Within r²SCAN + spin-orbit coupling + Boltzmann transport with a constant mean free path, Y5Si3 in P63/mcm (r2SCAN structure) (remark: the same calculation in r2SCAN missed its lab check) is found to have an apparent Hall density at T = 295 K based on the magnitude of the average R_H of 0.366 ×10²² cm⁻³ and a carrier Hall mobility normalised to a mean free path of 1 nm at 295 K of 4.06 cm² V⁻¹ s⁻¹.
TiN in Fm-3m (under a constant hydrostatic pressure of 8 GPa, in tension along [111], other stresses relaxed, stress and strain counted from the hydrostatic state) was studied in r2SCAN (remark: past the first instability in r2SCAN), where its lateral strain normal to both the tensile axis and [1-10] at 20% elongation equals -3.6 %, its lateral strain normal to both the tensile axis and [1-10] at 22.5% elongation equals -3.8 %, its lateral strain normal to both the tensile axis and [1-10] at 25% elongation equals -4.0 %, its lateral strain normal to both the tensile axis and [1-10] at 27.5% elongation equals -4.2 %, its lateral strain normal to both the tensile axis and [1-10] at 30% elongation equals -4.3 % and its lateral strain normal to both the tensile axis and [1-10] at 32.5% elongation equals -4.4 %.
A top Cu atom (originally bonded to 3 I) carrying 1 NMe2 (the surface has 1 I fewer) on CuI surface with (110) orientation (cell area 1.52 nm²) was studied in r²SCAN+rVV10 (remark: includes a rearrangement of the surface), where its atoms-in-molecules (AIM) Bader charge of Cu equals 0.44 e, its sum of the Bader charges of the ligands equals -0.41 e, its Cu atom outward displacement equals 0.19 angstrom, its d_min(Cu–surface) equals 2.48 angstrom and its number of bonds anchoring the copper atom to the surface that remain equals 1.
The band of the symmetric As-H stretch of AsH2 bonded to Si (one mode per cell) at the reacting site after the step AsH3(g) → AsH2* + H* (at the two atoms of one dimer (bare Si and bare Si)) on clean Si0.5Ge0.5(001)-2×1 (2.5 nm² cell) was studied in PBEsol (remark: not checked against measurements; the product may have lower forms; rough, from few k-points), where its total in-plane IR intensity per cell (both components added) equals 18 km/mol.
The reaction Si3H8(g) + H* → SiH3* + Si2H6(g) (exchange with a surface group; the molecule's Si atom gives one of its own H atoms to the leaving group, and takes the surface's) at a surface Si atom on H-covered Si(001)-2×1, with one P atom just under the site (2.36 nm² cell) was studied in r²SCAN+rVV10 (remark: not checked against measurements), where its reactant adsorption energy (negative if bound) equals -0.43 eV.
Within HSE06, the O2 interstitial in amorphous In-Ga oxide with a cation ratio of In:Ga = 1:2 (E_F = E_C, O2 gas reference) (remark: a learned potential made the glass; not checked against measurements, and a related check on crystals missed; without dispersion) is found to have a σ(E_f) across void-adjacent sites for q = 0 of 0.34 eV, a σ(E_f) across void-adjacent sites for q = -1 of 0.23 eV and a σ(E_f) across void-adjacent sites for q = -2 of 0.31 eV.
The reaction O-H* + BuCN → O-(BuCN·H)* (BuCN = pentanenitrile) on a-HfO2 (6.7 OH/nm²) (supercell area 1.19 nm², p_gas = 10 Pa) was studied in transition-state theory on optB88-vdW//r²SCAN+rVV10 (remark: r2SCAN+rVV10 missed its lab check on sticking probabilities; one patch of a glass that a learned potential made; the product can fall back, so it assumes a further step that takes 1 s), where its log10 of the net turnover frequency in s⁻¹ at 150 °C, neglecting competing reactions equals -6.0, its log10 of the net turnover frequency in s⁻¹ at 250 °C, neglecting competing reactions equals -5.8, its log10 of the net turnover frequency in s⁻¹ at 350 °C, neglecting competing reactions equals -7.3 and its log10 of the net turnover frequency in s⁻¹ at 450 °C, neglecting competing reactions equals -8.5.
Within ωB97M-V//ωB97X-D3(BJ), the gas-phase dissociative electron attachment e⁻ + HfCl(NMe2)2 → Hf(NMe2)2 + Cl⁻ (remark: not checked against measurements) is found to have a 0 K thermochemical limit for the reaction of 1.55 eV.
ZnI2 adsorbed on Cu(111) was studied in RPBE//rev-vdW-DF2 (remark: the same calculation in rev-vdW-DF2 missed its lab check; an adsorbate has partly split; close to its periodic image, so may depend on the cell's size; some starts fell apart, so it may be short-lived), where its ΔE_ads (negative for stable adsorption) equals -0.52 eV and its formation energy relative to Zn(s), HI(g) and H2(g) equals -2.10 eV.
Within scalar-relativistic r²SCAN, an isolated pair of neutral B and Na atoms (lowest electronic state found) is found to have an energy of the highest occupied orbital at an internuclear distance of 1.2 Å of -4.18 eV, an energy of the highest occupied orbital at an internuclear distance of 1.3 Å of -4.04 eV, an energy of the highest occupied orbital at an internuclear distance of 1.4 Å of -3.88 eV, an energy of the highest occupied orbital at an internuclear distance of 1.5 Å of -3.72 eV, an energy of the highest occupied orbital at an internuclear distance of 1.6 Å of -3.57 eV and an energy of the highest occupied orbital at an internuclear distance of 1.8 Å of -3.33 eV.
Within optB88-vdW//rev-vdW-DF2, the decomposition of adsorbed Al(acac)(CH3CH(CH2)CH3)2 to adsorbed Al(CH3CH(CH2)CH3)2 and adsorbed acetylacetonate on the Al/Sc-terminated (111) surface of Al3Sc (acac: acetylacetonate) (remark: this method puts whole depositions too far uphill) is found to have a Δ_rE for separately adsorbed species of -0.24 eV.
Within PBE0-D3(BJ)//ωB97X-D3(BJ), the gas-phase dissociative ionization e⁻ + TeOF2 → TeF2⁺ + O + 2 e⁻ (remark: not checked against measurements) is found to have a 0 K thermochemical limit for the reaction of 13.45 eV.
Within LAK on r²SCAN geometries, a Zn atom (bonded to 3 O; to 4 O without the defect; 2.89 Å from the defect) at an O vacancy holding one H (charge -1; as H on metal; the missing O was bonded to 1 In and 3 Zn; nearest metals Zn at 1.5 Å, Zn at 1.7 Å, Zn at 1.8 Å, Zn at 2.6 Å and Zn at 2.9 Å) in a-InZnO (In:Zn = 1:3) (remark: such values missed their lab check; a learned potential made the glass; metals trap two of the electrons, and in HSE06 such forms are almost never as stable as charge +1) is found to have a QCC C_Q for Zn-67 of 46.7 MHz.
A Zn atom (neighbours O at 1.87, 1.99 and 2.04 Å; nearest metal In at 2.66 Å; 3.06 Å from the defect) at an O vacancy holding one H (charge 0; as H on metal; the missing O was bonded to 3 Zn; nearest metals Zn at 1.6 Å, Zn at 1.7 Å, Zn at 2.8 Å, Zn at 3.1 Å and In at 3.2 Å) in a-InZnO (In:Zn = 1:2) was studied in r2SCAN (remark: not checked against measurements; a learned potential made the glass; the isotropic part lacks core polarization; this form is never the stable one in HSE06), where its a_iso(⁶⁷Zn) equals 309 MHz, its ⁶⁷Zn hyperfine principal value (smallest in magnitude) equals 296 MHz, its ⁶⁷Zn HFC tensor principal value of intermediate magnitude equals 299 MHz and its principal ⁶⁷Zn hyperfine coupling constant of largest magnitude equals 333 MHz.
Within optB88-vdW//rev-vdW-DF2, SiBr3N(CH3)2 adsorbed on Si-terminated tetragonal MoSi2(112) (remark: the same calculation in rev-vdW-DF2 missed its lab check on binding energies) is found to have a Gibbs adsorption energy within the harmonic approximation at 200 °C and 10 Pa of 0.39 eV, a Gibbs adsorption energy within the harmonic approximation at 300 °C and 10 Pa of 0.70 eV and a Gibbs adsorption energy within the harmonic approximation at 400 °C and 10 Pa of 0.99 eV.
Within r2SCAN, a Si dangling bond (backed by two Si and one O) with added O near the interface of HfO2 on Si(001) (interface 1 (HfO2 on the upper Si(001) face), 0.5 Å into the Si) (remark: one site in one model; the site was built around H, so may be tight; a lower structure may be missing; the passivant also bonds to other atoms; not checked against measurements) is found to have a detachment energy of oxygen as a free atom, with the charge state staying at -1 of 7.07 eV, an energy gained on binding a free oxygen atom when the Fermi level lies at the valence band maximum of silicon of 6.29 eV, a binding energy E_b with respect to a free O atom (E_F at Si mid-gap, E_b > 0 if bound) of 6.67 eV and a binding energy referenced to a single O atom in vacuum (n-type limit with E_F at the Si CBM, positive for exothermic binding) of 7.04 eV.
A surface Co atom (bonded to H and 9 Co, and to C of the adsorbate; 0.1 Å above the adsorbate-free surface's top heavy atom) beside reacted Pt(MeCp)Me3 (split into C7H10Pt (on Co) and 2 × CH3 (on Co)) on clean Co(0001) (adsorbed at a surface density of 1.19 × 10¹⁴ per cm²) was studied in r²SCAN on r²SCAN+rVV10 geometries (remark: other products may be lower), where its ground-state Bader charge of Co equals 0.06 e, its Bader charge on Co in the core-hole state, including the charge of the hole equals -0.04 e, its ground-state μ_spin(Co) equals 1.76 Bohr magnetons and its local spin magnetic moment on Co in the core-hole state equals 0.48 Bohr magnetons.
Zn_Hf in monoclinic HfZrO4 in No. 7 (ordered phase of the alloy, minimum-energy defect configuration at each q) was studied in HSE06 (remark: a doubtful state; not checked against measurements), where its lowest eigenvalue of the elastic dipole tensor in charge state 0 (positive for lattice expansion) equals -0.4 eV, its P_2 (q = 0), elastic dipole tensor eigenvalue with P_1 ≤ P_2 ≤ P_3 (positive for expansion) equals 6.4 eV and its largest principal value of the elastic dipole tensor in charge state 0 (positive for lattice expansion) equals 12.0 eV.
Se_Ge in diamond-cubic Ge (BTE-RTA at 300 K, neutral defect density of 1e20 cm^-3) was studied in r²SCAN + T-matrix and Boltzmann transport (remark: this method missed its lab check; rough, as its electronic state depends on the k-points; sensitive to a small gap between the defect's levels), where its ν at 50% cumulative κ_L equals 1.1 THz and its mean free path below which phonons carry 50% of the heat equals 550 nm.
Within transition-state theory on r²SCAN+rVV10, the reaction [C5HF6O2]* + Mo(CO)6 → [C5HF6O2]Mo(CO)5* + CO at a full inhibitor layer of hexafluoroacetylacetone (enol) (bound by Hhfac + NH2* → C5HO2F6* + NH3; 1.7 per nm²), less one molecule per cell, on a-Si3N4 slab terminated by NH2 (4.3 nm⁻²) and NH (4.3 nm⁻²) (supercell area 1.16 nm², p_gas = 10 Pa) (remark: not checked against measurements; its edge-sharing tetrahedra may be unusually reactive; one patch of a glass that a learned potential made; the slab has a lower form; with estimated vibrations) is found to have a log10 of the net turnover frequency in s⁻¹ at 150 °C, neglecting competing reactions of -9.6, a log10 of the net turnover frequency in s⁻¹ at 250 °C, neglecting competing reactions of -7.7 and a log10 of the net turnover frequency in s⁻¹ at 350 °C, neglecting competing reactions of -6.4.
The reaction C10H23OSi* + H* → C10H24OSi at a full inhibitor layer of (dimethylamino)dimethyl(octyl)silane (bound by SiMe2(nOct)(NMe2) + H* → SiC10H23* + C2H7N; 2.7 per nm²) on a-Al2O3 (7.2 OH/nm²) (supercell area of 1.11 nm²) was studied in transition-state theory on HSE06-D3(BJ)//r²SCAN+rVV10 (remark: r2SCAN+rVV10 missed its lab check on layers' densities and losses; crowded by its periodic images; one patch of a glass that a learned potential made; the slab has a lower form), where its E_a(forward, 250 °C) in the Arrhenius rate law equals 0.30 eV, its log10 k_fwd (k_fwd in s⁻¹) at 250 °C equals 10.1 and its log10 of the rate constant of the reverse reaction in s⁻¹ at 250 °C equals 12.2.
C on O's site in β-Ga2O3 in C2/m (threefold (two tetrahedral Ga neighbors) O site, neutral, C relaxed off the site, 1e20 defects/cm³, averaged over directions) was studied in PBEsol (partly with r²SCAN force constants) + T-matrix and Boltzmann transport (remark: the same calculation in r2SCAN missed its lab check), where its phonon thermal conductivity at room temperature with the defect's mass mismatch but unchanged force constants equals 16.9 W/mK and its κ_L (300 K, defect IFC perturbation only) equals 15.0 W/mK.
Within rev-vdW-DF2, solid Ir(C16H27)(C2H4)2 (C16H27 has SMILES Cc1c(C(C)C)c(C(C)C)[c-](C)c1C(C)C) (molecular solid in P21/c, primitive cell of 4 formula units, assumed to pack like the corresponding rhodium compound) is found to have an average Ir–C bond length of 2.196 angstrom, an intermolecular d_min(H···H) of 2.19 angstrom, a minimum intermolecular C–H distance of 2.90 angstrom and an intermolecular d_min(C···C) of 3.66 angstrom.
B_W in 2H-WSe2 was studied in r²SCAN+rVV10 with HSE06 band edges (remark: such peaks were too low in GaN; this method missed its lab check on levels), where its emission peak energy for radiative electron capture in charge state 0 equals 0.79 eV.